r²SCAN gives a (1 1 2)-oriented surface of Pd-Ag-Au compound Pd5Ag2Au5 (P-4m2) a surface energy of 1.3 J/m^2.

r²SCAN+U gives B6Mn4O13 (I-43m) (temperature: 300) a r2SCAN+U BTE 4ph share of heat-carrying phonon scattering at T = 300 K of 4.7 %.